Computed values

TlNiS [P21/c] by r2SCAN+rVV10 => free-carrier plasma frequency 0.55 eV, rms band velocity at the Fermi level 2.40 ×10⁵ m/s, ρλ 460 ×10⁻¹⁶ Ω m², smallest principal plasma frequency 0.44 eV, largest principal plasma frequency 0.66 eV, ρ × λ (best axis) 311 ×10⁻¹⁶ Ω m²
K2TiF8 [C2/m] by r2SCAN => NN F–F separation 1.41 Å, distance between the nearest titanium and fluorine atoms 1.86 Å, distance between the nearest potassium and fluorine atoms 2.63 Å